DFT results

H_O (one H on an O site) in amorphous SnO2, per-site values, averaged
functional: HSE06 (relaxed in HSE06)
remark: a learned potential made the glass; not checked against measurements; the RPA puts such levels lower in energy; some of its traps are shallow in r2SCAN, and may ionise in a larger cell; at some sites another trap is over 1 eV lower
(+1/-1) CTL below the CBM: -0.83 eV
trap depth below EC of the (+1/-1) level, after any downhill migration hop in each charge state: -1.30 eV

2H-MoSe2, C at an interstitial site (C_{i})
functional: DFT-HSE06
remark: a lower state may be missing; a charge may not be stable; this method missed its lab check
(-1/-2) CTL below the CBM: 0.37 eV

interstitial H in amorphous In-Sn-O with an In/Sn atomic ratio of 5/1, 155-atom model no. 2
functional: HISS
remark: a learned potential made the glass; not checked against measurements
thermodynamic transition level (+1/-1) below EC (most favorable site per charge state, only hydride configurations at q = -1): -0.91 eV
CTL (+1/-1) depth from the CBM, most stable site at each charge: -0.63 eV

interstitial H in amorphous In-Al-Zn oxide (In:Al:Zn = 3:1:2), 154-atom sample no. 2
functional: DFT-HSE06
remark: a learned potential made the glass; not checked against measurements; the RPA puts such levels lower in energy
thermodynamic transition level (+1/-1) below EC (most favorable site per charge state, only hydride configurations at q = -1): -0.94 eV
CTL (+1/-1) depth from the CBM, most stable site at each charge: -0.52 eV